1. W<sub>5</sub>Si<sub>3</sub> in I4/mcm, N at a vacancy of W near W on Si's site, replacing one 8h Si atom: DFT (PBEsol) (remark: not checked against measurements; may not be converged with the cell's size) formation energy relative to that of off-center N on Si's site, at the 8h Si site -0.75 eV